Crystal, Symmetry, Method, Remark, Result
GaY₂Sc₃N₆, "P6̄m2, No. 187", DSH, -, calculated bandgap 2.82 eV
LiCuZn2, Immm, r2SCAN, -, mean atomic volume 12.7 Å³/atom
InTlYCsI₆, "R3, No. 146", PBEsol, doubtful, electron effective mass 2.16 m_e
AgAuMg₂, "P4/mmm, No. 123", PBEsol, -, DOS within ~0.2 eV of EF 0.279 states/eV per atom; mean carrier speed at the Fermi energy 11.86 10⁵ m/s; shear modulus (VRH average) 32.53 GPa; E_VRH 86.38 GPa; orientationally averaged unscreened plasma frequency 8.218 eV; Drude ħω_p (c-axis component) 8.202 eV